Simulation summary

Calculations on the Li3Mn3Sn2 (111) surface [Cmmm] with r2SCAN yield a workfunction of 3.73 eV.

Calculations on the Hf2As3 (001) surface [P4/nmm] with r2SCAN yield a γ_surf of 0.72 J/m^2.

With r2SCAN, we obtain for Cu3Si2 [R-3c] a mass per unit volume of 6.02 g/cm^3, a cohesive energy (E_coh) of 4.02 eV atom⁻¹ and a DOS(EF) of 0.249 per eV per atom.

With HSE06+D3, of the electrons alone, at long wavelengths, we obtain for CuBTe2 [I-42d] a birefringence δ of 0.012 and a n of 3.104.

With r²SCAN+rVV10, we obtain for the HgGa2Se2 (0001) surface [P-6m2] a γ_surf of 0.16 J/m^2.

With a thermal average over PBEsol's bands (fitted to HSE06's, with spin-orbit coupling), we obtain for indium(II) telluride (InTe) [P6_3/mmc] (carriers: holes) a hole conductivity effective mass (HSE06 bands) of 0.318 m0.

With Boltzmann equation in PET-MAD, on a structure that the potential relaxed and DFT didn't, we obtain for HgZnSnTe2Se2 [P-42_1m] (temperature: 300) a fractional contribution of the wave-like channel to κph at T = 300 K from the BTE using a machine-learning potential (MLP) of 5.87 %, a four-phonon scattering fraction for heat-carrying phonons at 300 K (BTE, MLIP) of 13.8 %, a mean free path above which phonons carry half of the heat at 300 K (Boltzmann transport, machine-learned potential) of 36.0 nm, a κL along a at 300 K (MLIP, BTE) of 1.32 W m-1 K-1, a κph,b (300 K, MLIP + BTE) of 1.32 W m-1 K-1 and a κL along c at 300 K (MLIP-BTE) of 1.08 W m-1 K-1.

With Boltzmann equation in the hybrid HSE06, we obtain for AlCrF6 [R-3] (temperature: 300) (remark: without scattering by spins) an average lattice thermal conductivity at 300 K (HSE06) of 11.6 W m-1 K-1, a lattice thermal conductivity along the least conductive direction at 300 K (BTE, HSE06) of 10.18 W m-1 K-1 and a lattice thermal conductivity anisotropy ratio κ_max/κ_min at 300 K (BTE, HSE06) of 1.43.

With r2SCAN, we obtain for InZrI3 [P-31m] an ion-clamped dielectric constant (r²SCAN) of 6.60.

With r2SCAN, we obtain for BeSiO3 [Aem2] a shear modulus G of 68 GPa and a Young's modulus of elasticity of 164 GPa.

With r2SCAN, we obtain for Sc2ThO4 [Cmcm] a volume per atom of 12.6 Å3/atom.

Calculations on the Ti2SiC (11-20) surface [P6_3/mmc] with r2SCAN yield a workfunction of 3.11 eV.

With r²SCAN+rVV10, we obtain for chalcopyrite BeSiAs2 [I-42d] a shear modulus G of 64 GPa and a Young's modulus of elasticity of 154 GPa.

Calculations on Rb4Cu2HgO4 [P2_1/c] with r²SCAN+U yield a volume per atom of 23.6 Å3/atom.

Calculations on ordered CsSn0.5Si0.5Te2 [P2_1/c] with HSE06 yield a calculated bandgap energy of 1.97 eV.

With r2SCAN, we obtain for Ca2Sc4O7 [P-1] a total magnetic moment per atom of 0.00 μ_B/atom.